{"compound": "Ru_5 on clean Ta-terminated θ-TaN(0001)", "system": "lowest form found, unreacted with the surface", "method": "r2SCAN+rVV10", "remark": "this method missed its lab check; a larger cell may hold a lower, longer shape; the program warned about an electronic state; the slab's magnetism may be an artefact", "island binding energy per atom with respect to well-separated adatoms (> 0 if bound) [eV]": -0.26, "dissociation energy for loss of one atom as an isolated adatom [eV]": -0.18, "energy per atom relative to the bulk metal [eV]": -0.05, "cluster binding energy per atom with respect to atoms in vacuum (> 0 if bound) [eV]": 6.72, "energy required to break up into separate 3- and 2-atom clusters on the surface [eV]": -0.25}
{"compound": "3-atom iridium nucleus on the surface of monolayer MoSe2", "system": "lowest form found, unreacted with the surface", "method": "r2SCAN+rVV10", "remark": "this method missed its lab check; rests on an intact structure that is metastable against reacting with the surface", "island binding energy per atom with respect to well-separated adatoms (> 0 if bound) [eV]": 1.08}
{"compound": "2-atom magnesium nucleus on the clean α-Al2O3(0001) surface", "system": "lowest form found, unreacted with the surface", "method": "r2SCAN+rVV10", "remark": "this method missed its lab check", "island binding energy per atom with respect to well-separated adatoms (> 0 if bound) [eV]": -0.13, "dissociation energy for loss of one atom as an isolated adatom [eV]": -0.27, "energy per atom relative to the bulk metal [eV]": 0.25, "cluster binding energy per atom with respect to atoms in vacuum (> 0 if bound) [eV]": 1.57}
{"compound": "Ir_n cluster (n = 2) adsorbed on a 1T-phase HfS2 monolayer", "system": "lowest form found, including any reaction with the surface", "method": "DFT (PBEsol)", "remark": "the same calculation in r2SCAN+rVV10 missed its lab check; it reacts with the surface, and a lower structure may well be missing", "island binding energy per atom with respect to well-separated adatoms (> 0 if bound) [eV]": 1.01, "energy per atom relative to the bulk metal [eV]": 1.21, "cluster binding energy per atom with respect to atoms in vacuum (> 0 if bound) [eV]": 7.16}
{"compound": "a 3-atom Cu cluster on α-cristobalite SiO2(101) with 4.9 Si-CH3 per nm²", "system": "lowest form found, unreacted with the surface", "method": "DFT (PBEsol)", "remark": "the same calculation in r2SCAN+rVV10 missed its lab check", "island binding energy per atom with respect to well-separated adatoms (> 0 if bound) [eV]": 1.37, "dissociation energy for loss of one atom as an isolated adatom [eV]": 1.54, "energy per atom relative to the bulk metal [eV]": 2.36, "cluster binding energy per atom with respect to atoms in vacuum (> 0 if bound) [eV]": 1.72}
{"compound": "4-atom Sb nucleus on a Ru(0001) substrate", "system": "lowest form found, unreacted with the surface", "method": "DFT (PBEsol)", "remark": "the same calculation in r2SCAN+rVV10 missed its lab check; a larger cell may hold a lower, longer shape", "island binding energy per atom with respect to well-separated adatoms (> 0 if bound) [eV]": 0.05, "dissociation energy for loss of one atom as an isolated adatom [eV]": 0.00, "cluster binding energy per atom with respect to atoms in vacuum (> 0 if bound) [eV]": 4.96, "energy required to break up into separate 2- and 2-atom clusters on the surface [eV]": 0.03}
{"compound": "6-atom Pt nucleus on a Cu(111) substrate", "system": "lowest form found, unreacted with the surface", "method": "r2SCAN+rVV10", "remark": "this method missed its lab check; a larger cell may hold a lower, longer shape", "island binding energy per atom with respect to well-separated adatoms (> 0 if bound) [eV]": 0.74, "dissociation energy for loss of one atom as an isolated adatom [eV]": 1.35, "energy per atom relative to the bulk metal [eV]": 0.64, "cluster binding energy per atom with respect to atoms in vacuum (> 0 if bound) [eV]": 5.47, "energy required to break up into separate 4- and 2-atom clusters on the surface [eV]": 1.94, "energy required to break up into separate 3- and 3-atom clusters on the surface [eV]": 1.63}
{"compound": "adsorbed Rh2 cluster on fully passivated Si(100)-(2×1) with one Si–OH and one Si–H bond per dimer and every OH on the same side of the dimer row", "system": "lowest form found, including any reaction with the surface", "method": "HSE06+D3(BJ)//r2SCAN+rVV10", "remark": "the same calculation in r2SCAN+rVV10 missed its lab check; may include a change of the surface itself; an atom lies within the surface; it reacts with the surface, and a lower structure may well be missing", "island binding energy per atom with respect to well-separated adatoms (> 0 if bound) [eV]": 0.28}
{"compound": "Cu4 cluster adsorbed on the bare TiN(111) surface with Ti termination", "system": "lowest form found, unreacted with the surface", "method": "r2SCAN+rVV10", "remark": "this method missed its lab check; the program warned about an electronic state; the slab's magnetism may be an artefact", "island binding energy per atom with respect to well-separated adatoms (> 0 if bound) [eV]": 0.27, "dissociation energy for loss of one atom as an isolated adatom [eV]": 0.34, "energy per atom relative to the bulk metal [eV]": 0.05, "cluster binding energy per atom with respect to atoms in vacuum (> 0 if bound) [eV]": 4.08, "energy required to break up into separate 2- and 2-atom clusters on the surface [eV]": 0.51}
{"compound": "4-atom Rh nucleus on a Pt(111) substrate", "system": "lowest form found, unreacted with the surface", "method": "DFT (PBEsol)", "remark": "the same calculation in r2SCAN+rVV10 missed its lab check", "island binding energy per atom with respect to well-separated adatoms (> 0 if bound) [eV]": 0.66, "dissociation energy for loss of one atom as an isolated adatom [eV]": 0.94, "energy per atom relative to the bulk metal [eV]": 1.22, "cluster binding energy per atom with respect to atoms in vacuum (> 0 if bound) [eV]": 5.46, "energy required to break up into separate 2- and 2-atom clusters on the surface [eV]": 1.18}
{"compound": "Mo_6 on clean tetragonal W2N(001) (β-Mo2N structure)", "system": "lowest form found, unreacted with the surface", "method": "r2SCAN+rVV10", "remark": "this method missed its lab check; rests on an intact structure that is metastable against reacting with the surface; the slab's magnetism may be an artefact; the surface is metastable, as it has a lower form", "island binding energy per atom with respect to well-separated adatoms (> 0 if bound) [eV]": 0.76, "dissociation energy for loss of one atom as an isolated adatom [eV]": 0.99, "energy per atom relative to the bulk metal [eV]": 1.05, "cluster binding energy per atom with respect to atoms in vacuum (> 0 if bound) [eV]": 4.94, "energy required to break up into separate 4- and 2-atom clusters on the surface [eV]": 1.47, "energy required to break up into separate 3- and 3-atom clusters on the surface [eV]": 1.37}
{"compound": "4-atom bismuth nucleus on the surface of monolayer MoS2", "system": "lowest form found, unreacted with the surface", "method": "r2SCAN+rVV10", "remark": "this method missed its lab check", "island binding energy per atom with respect to well-separated adatoms (> 0 if bound) [eV]": 1.82, "dissociation energy for loss of one atom as an isolated adatom [eV]": 3.17, "cluster binding energy per atom with respect to atoms in vacuum (> 0 if bound) [eV]": 2.14, "energy required to break up into separate 2- and 2-atom clusters on the surface [eV]": 3.23}
{"compound": "Ni_5 on clean AlN(10-10)", "system": "lowest form found, unreacted with the surface", "method": "r2SCAN+rVV10", "remark": "this method missed its lab check", "island binding energy per atom with respect to well-separated adatoms (> 0 if bound) [eV]": 0.88, "dissociation energy for loss of one atom as an isolated adatom [eV]": 1.44, "energy per atom relative to the bulk metal [eV]": 1.13, "cluster binding energy per atom with respect to atoms in vacuum (> 0 if bound) [eV]": 3.72, "energy required to break up into separate 3- and 2-atom clusters on the surface [eV]": 1.08}
{"compound": "In_6 on clean monoclinic HfO2(-111)", "system": "lowest form found, unreacted with the surface", "method": "rev-vdW-DF2", "remark": "the same calculation in r2SCAN+rVV10 missed its lab check; a larger cell may hold a lower, longer shape; the flat form isn't level", "island binding energy per atom with respect to well-separated adatoms (> 0 if bound) [eV]": 0.60, "dissociation energy for loss of one atom as an isolated adatom [eV]": 0.85, "cluster binding energy per atom with respect to atoms in vacuum (> 0 if bound) [eV]": 1.92, "energy required to break up into separate 4- and 2-atom clusters on the surface [eV]": 1.09, "energy required to break up into separate 3- and 3-atom clusters on the surface [eV]": 1.25}
{"compound": "graphene-supported Ag_5 cluster", "system": "lowest form found, unreacted with the surface", "method": "r2SCAN+rVV10", "remark": "this method missed its lab check; the program warned about an electronic state", "island binding energy per atom with respect to well-separated adatoms (> 0 if bound) [eV]": 1.30, "dissociation energy for loss of one atom as an isolated adatom [eV]": 1.74, "energy per atom relative to the bulk metal [eV]": 1.59, "cluster binding energy per atom with respect to atoms in vacuum (> 0 if bound) [eV]": 1.58, "energy required to break up into separate 3- and 2-atom clusters on the surface [eV]": 1.71}
{"compound": "a 6-atom Zn cluster on W(110)", "system": "lowest form found, unreacted with the surface", "method": "RPBE", "remark": "the same calculation in r2SCAN+rVV10 missed its lab check; a larger cell may hold a lower, longer shape", "island binding energy per atom with respect to well-separated adatoms (> 0 if bound) [eV]": 0.16, "dissociation energy for loss of one atom as an isolated adatom [eV]": 0.28, "energy per atom relative to the bulk metal [eV]": -0.55, "cluster binding energy per atom with respect to atoms in vacuum (> 0 if bound) [eV]": 1.29, "energy required to break up into separate 4- and 2-atom clusters on the surface [eV]": 0.44, "energy required to break up into separate 3- and 3-atom clusters on the surface [eV]": 0.46}
{"compound": "Ta_2 on clean MgO(100)", "system": "lowest form found, unreacted with the surface", "method": "DFT (PBEsol)", "remark": "the same calculation in r2SCAN+rVV10 missed its lab check", "island binding energy per atom with respect to well-separated adatoms (> 0 if bound) [eV]": 2.26, "dissociation energy for loss of one atom as an isolated adatom [eV]": 4.53, "energy per atom relative to the bulk metal [eV]": 4.46, "cluster binding energy per atom with respect to atoms in vacuum (> 0 if bound) [eV]": 4.47}
{"compound": "5-atom copper nucleus on the clean α-MoO3(010) surface", "system": "lowest form found, unreacted with the surface", "method": "DFT (PBEsol)", "remark": "the same calculation in r2SCAN+rVV10 missed its lab check; an atom lies within the surface", "island binding energy per atom with respect to well-separated adatoms (> 0 if bound) [eV]": 0.01, "energy per atom relative to the bulk metal [eV]": 1.06, "cluster binding energy per atom with respect to atoms in vacuum (> 0 if bound) [eV]": 3.02, "energy required to break up into separate 3- and 2-atom clusters on the surface [eV]": -0.07}
{"compound": "2-atom zinc nucleus on the surface of monolayer WSe2", "system": "lowest form found, unreacted with the surface", "method": "DFT (PBEsol)", "remark": "the same calculation in r2SCAN+rVV10 missed its lab check", "island binding energy per atom with respect to well-separated adatoms (> 0 if bound) [eV]": 0.12, "dissociation energy for loss of one atom as an isolated adatom [eV]": 0.25, "energy per atom relative to the bulk metal [eV]": 1.32, "cluster binding energy per atom with respect to atoms in vacuum (> 0 if bound) [eV]": 0.27}
{"compound": "a 3-atom Cu cluster on β-Si3N4(0001) with 6.0 Si-H and 6.0 NH per nm²", "system": "lowest form found, unreacted with the surface", "method": "DFT (PBEsol)", "remark": "the same calculation in r2SCAN+rVV10 missed its lab check; rests on an intact structure that is metastable against reacting with the surface", "island binding energy per atom with respect to well-separated adatoms (> 0 if bound) [eV]": 1.05, "dissociation energy for loss of one atom as an isolated adatom [eV]": 0.99, "energy per atom relative to the bulk metal [eV]": 2.08, "cluster binding energy per atom with respect to atoms in vacuum (> 0 if bound) [eV]": 1.99}